{"compound": "film of PdTe(10-10) on SrY2O4(001)", "method": "r²SCAN+rVV10 with HSE06 band edges", "remark": "this method failed a lab check: a barrier's change between two metals on one substrate", "electron barrier height [eV]": 2.73, "hole barrier height [eV]": 2.57}
{"compound": "Sr2Nb2O7(010) grown on FeSe2(101)", "method": "r²SCAN+rVV10", "work per unit area to separate the interface into two free surfaces [J/m^2]": 0.38, "smallest cross-interface atomic separation [angstrom]": 3.05, "dipole-induced potential shift at the interface [eV]": 0.03}
{"compound": "amorphous GaLaO3 on 4H-SiC", "method": "r²SCAN with hybrid band edges", "remark": "a learned potential made the glass; this method failed a lab check: barrier for electrons", "conduction band step from 4H-SiC to GaLaO3 [eV]": 0.095}
{"compound": "film of SmRh(111) on BaCu2Se2(001)", "method": "r²SCAN+rVV10 with HSE06 band edges", "remark": "this method failed a lab check: a barrier's change between two metals on one substrate; 4f levels left out", "electron barrier height [eV]": 1.35, "hole barrier height [eV]": 0.34}